Formula; Symmetry; Method; Result
Nb6MnIn; Pm-3; r2SCAN; "Im ε_inter at ħω = 0.5 eV 113; Im ε_inter at ħω = 0.75 eV 82; Im ε_inter at ħω = 1 eV 72; Im ε_inter at ħω = 1.25 eV 57; Im ε_inter at ħω = 1.5 eV 41; Im ε_inter at ħω = 2 eV 28"
PuP2O7; #205; r2SCAN; formation energy from the elements -2.7 eV per atom